DFT results

Formula  Case  Method  Remark  log10 of the uptake rate ratio of Si₃N₄ to SiO₂ at 150 °C  log10 of the uptake rate ratio of Si₃N₄ to SiO₂ at 250 °C
amorphous Si₃N₄ with 4.3 NH₂/nm² and 4.3 NH/nm² vs amorphous SiO₂ with 4.1 OH/nm²  initial uptake of tricarbonyl(trimethylenemethane)ruthenium after the inhibitor acetic acid (100 Pa; a full layer wherever it stays), precursor supplied at 10 Pa  transition-state theory on HSE06-D3(BJ)//r2SCAN+rVV10 (no better than guessing on published processes)  r2SCAN+rVV10 missed its lab check on sticking probabilities; first steps on ideal surfaces, not a film's selectivity; one patch of a glass that a learned potential made; the reference surface relaxed to a lower form; the slab has a lower form; this approach missed its lab check on selectivity; uptake on Si3N4 is rough; uptake on SiO2 may be too high  -0.1  0.2